DFT results

crystal; case; theory; remark; result
nonpolar o-phase (Pbcn) Hf₀.₅Zr₀.₅O₂ (111) film with 5 layers of metal ions and vacuum on both sides; indexed on a 4.9 × 5.7 × 5.2 Å cell, Hf and Zr in alternate planes, at -1.5% biaxial strain, bare; r2SCAN+rVV10; "this method missed its lab check; it may have no barrier to the lower form; only metastable"; "percent change in the distance between cation planes 1 and 2 with respect to the bulk (counting from the positively polarized surface) -6.8 %; percent change in the distance between cation planes 2 and 3 with respect to the bulk (counting from the positively polarized surface) -5.3 %; percent change in the distance between cation planes 3 and 4 with respect to the bulk (counting from the positively polarized surface) -2.8 %; percent change in the distance between cation planes 4 and 5 with respect to the bulk (counting from the positively polarized surface) 1.9 %"
nonpolar o-phase (Pbcn) ZrO₂ (111) film with 5 layers of metal ions and vacuum on both sides; indexed on a 5.0 × 5.6 × 5.2 Å cell, with 1 HF taken up on each face per 48 Å² cell; r2SCAN+rVV10; "not checked against measurements; the Pbcn crystal isn't quite a minimum; it may have no barrier to the lower form; sensitive to the arrangement of H; only metastable"; "relaxation of the metal-layer spacing d_1,2 compared with the bulk crystal (first layer on the side with the higher vacuum energy level) -6.1 %; relaxation of the metal-layer spacing d_2,3 compared with the bulk crystal (first layer on the side with the higher vacuum energy level) -4.4 %; relaxation of the metal-layer spacing d_3,4 compared with the bulk crystal (first layer on the side with the higher vacuum energy level) -2.4 %; relaxation of the metal-layer spacing d_4,5 compared with the bulk crystal (first layer on the side with the higher vacuum energy level) 1.4 %"
a free-standing (101) film of 5 cation layers cut from tetragonal (P42/nmc) HfO2; indexed on a 3.6 × 3.6 × 5.2 Å cell, with 4 × (O replaced by 2 F) on each face per 45 Å² cell; r2SCAN+rVV10; "not checked against measurements; it may have no barrier to the lower form; only metastable"; "interlayer relaxation between cation layers 1 and 2 relative to the bulk (numbered from the surface, averaged over both faces) 5.2 %; interlayer relaxation between cation layers 2 and 3 relative to the bulk (numbered from the surface, averaged over both faces) 1.3 %"